Calculated properties

BiSc3O6 (space group R-3) by HSE -> calculated band gap 3.70 eV